compound	space group	system	theory	remark	result
magnetite (ferrosoferric oxide)	Fd-3m, no. 227	under uniaxial strain of +3% in the [001] direction, other dimensions fixed	SevenNet-0 (machine-learned potential)	-	strain energy 4.302 meV/atom; stress along the uniaxial loading direction (positive for tension) 4.232 GPa
Ba2CuO2F	R-3m, no. 166	biaxially strained by -1% in the (0001) plane	r²SCAN	-	strain energy 0.988 meV/atom; mean in-plane stress (negative in compression) -0.739 GPa
cubic calcium metasilicate perovskite	-	biaxially strained by +3% in the (110) plane	rigid-ion Morse (force field)	-	strain energy 25.83 meV/atom; mean in-plane stress (negative in compression) 13.62 GPa
BaS2	I4/mcm	+1% biaxial strain in the (001) plane	vdW-DF2	-	strain energy 1.503 meV/atom; mean in-plane stress (negative in compression) 0.879 GPa
ZnGeO3	Amm2	+3% uniaxial strain along [010], other dimensions held	LDA	-	strain energy 10.02 meV/atom; stress along the uniaxial loading direction (positive for tension) 7.711 GPa
AgCd2AlTe4	I-42m	+3% biaxial strain in the (001) plane, other dimensions held	r²SCAN	-	strain energy 15.87 meV/atom; mean in-plane stress (negative in compression) 2.404 GPa
rock-salt BaTe	Fm-3m	+1.5% biaxial strain in the (001) plane, other dimensions held	r²SCAN	-	strain energy 4.441 meV/atom; mean in-plane stress (negative in compression) 1.119 GPa
Sr2Li2HfSe5	C2/m, no. 12	biaxially strained by -1% in the (001) plane	PBEsol	-	strain energy 1.419 meV/atom; mean in-plane stress (negative in compression) -0.971 GPa
RuNi3Si8	Pm-3m	+1.6% biaxial strain in the (001) plane	PBEsol	doubtful	strain energy 2.856 meV/atom
MnGaGe	P4/nmm	-2.4% uniaxial strain along [100], other dimensions held	BEEF-vdW	doubtful	strain energy 4.328 meV/atom; stress along the uniaxial loading direction (positive for tension) -3.534 GPa
Sr3CaO4	Pm-3m	+1% uniaxial strain along [001]	rigid-ion Morse (force field)	-	strain energy 0.853 meV/atom; stress along the uniaxial loading direction (positive for tension) 1.654 GPa
Ag2ScInS4	I-4, no. 82	shear strain of +3.6% between the [001] and [100] directions	r2SCAN+D3(BJ)	-	strain energy 1.401 meV/atom; σ_shear 0.526 GPa
CaCdAsH	P63mc, no. 186	+1.5% axial strain in the [11-20] direction	GAM	-	strain energy 0.856 meV/atom; stress along the uniaxial loading direction (positive for tension) 0.889 GPa
CdAlSbSe	R3m, no. 160	ε_biax = -3% in the (0001) plane, all other strains zero	r²SCAN	-	strain energy 21.55 meV/atom; mean in-plane stress (negative in compression) -4.236 GPa
Ge3Si	Pmma	+3% biaxial strain in the (010) plane	rSCAN	-	strain energy 21.77 meV/atom; mean in-plane stress (negative in compression) 4.835 GPa
scheelite SrWO4	I41/a	+1.6% uniaxial strain along [110]	PBEsol	-	strain energy 1.043 meV/atom; stress along the uniaxial loading direction (positive for tension) 1.430 GPa
CdHgZn2S4	R3m, no. 160	-1.5% axial strain in the [11-20] direction	PBEsol	-	strain energy 0.971 meV/atom; stress along the uniaxial loading direction (positive for tension) -0.943 GPa
NiWO4	P2/c	-1% biaxial strain in the (001) plane	SevenNet-0 (machine-learned potential)	not the ground state	strain energy 1.478 meV/atom; mean in-plane stress (negative in compression) -2.115 GPa
AgAlSiS4	I-4, no. 82	biaxially strained by +1% in the (001) plane	MACE-MPA-0 (machine-learned potential)	-	strain energy 0.545 meV/atom; mean in-plane stress (negative in compression) 0.388 GPa
ScGaAl2N4	Cmmm	+1.5% uniaxial strain along [100]	PET-OMAD-S (machine-learned potential)	-	strain energy 2.497 meV/atom; stress along the uniaxial loading direction (positive for tension) 5.503 GPa
MgAg2GeSe4	I-4, no. 82	under uniaxial strain of +1.6% in the [100] direction, other dimensions fixed	r2SCAN+D3(BJ)-ATM	-	strain energy 1.320 meV/atom; stress along the uniaxial loading direction (positive for tension) 1.037 GPa
NaScAg2Cl6	R3, no. 146	biaxially strained by +1.5% in the (0001) plane	PET-OMAD-S (machine-learned potential)	-	strain energy 1.489 meV/atom; mean in-plane stress (negative in compression) 0.667 GPa
β-gallia	C2/m, no. 12	biaxially strained by -1% in the (001) plane	r²SCAN	-	strain energy 2.332 meV/atom; mean in-plane stress (negative in compression) -3.546 GPa
Zr2GaSb3	P-4m2, no. 115	shear strain of +1.2% between the [100] and [001] directions	SevenNet-0 (machine-learned potential)	-	strain energy 0.029 meV/atom; σ_shear 0.120 GPa
CaBi2HfO6	R3, no. 146	biaxially strained by -1.2% in the (0001) plane	BEEF-vdW	-	strain energy 3.174 meV/atom; mean in-plane stress (negative in compression) -2.566 GPa
MgCdZn2Se2S2	C2	-2.25% biaxial strain in the (001) plane	MACE-MPA-0 (machine-learned potential)	-	strain energy 5.791 meV/atom; mean in-plane stress (negative in compression) -1.721 GPa
Mg3BN3 (magnesium boron nitride)	P63/mmc, no. 194	biaxially strained by +0.75% in the (0001) plane	PET-MAD-S 1.6 (machine-learned potential)	-	strain energy 0.865 meV/atom; mean in-plane stress (negative in compression) 1.481 GPa
Ir4NiSi2	R-3m, no. 166	biaxially strained by +1.5% in the (0001) plane	PET-OMAD-S (machine-learned potential)	-	strain energy 8.162 meV/atom; mean in-plane stress (negative in compression) 6.423 GPa
Li2H6PtO6	P-3, no. 147	biaxially strained by -2.25% in the (0001) plane	rVV10	-	strain energy 2.947 meV/atom; mean in-plane stress (negative in compression) -2.894 GPa
SrLaPSe	R3m, no. 160	ε_biax = +1.6% in the (0001) plane, all other strains zero	r²SCAN	-	strain energy 6.244 meV/atom; mean in-plane stress (negative in compression) 2.047 GPa
Ru3As7P5	P1, no. 1	+1% axial strain in the [010] direction	r²SCAN	-	strain energy 1.044 meV/atom; stress along the uniaxial loading direction (positive for tension) 1.899 GPa
AgHg2GaTe4	I-42m, no. 121	biaxially strained by +2.4% in the (001) plane	r2SCAN+D3(BJ)-ATM+SOC	-	strain energy 4.592 meV/atom; mean in-plane stress (negative in compression) 0.930 GPa